First-principles data

According to HSE06, Nb2Co3Ni3 (C222) has an average DOS within approximately ±0.4 eV of the Fermi level of 0.330 states/eV per atom, a spin polarization near EF of -16.88 %, a largest normal-mode wavenumber at the simulation cell's Brillouin-zone center of 265.9 1/cm, a largest local spin magnetic moment μ_spin of 1.963 Bohr magnetons and a mixing enthalpy with respect to I4/mmm NbCo3 and I4/mmm NbNi3 of -39.52 meV per atom.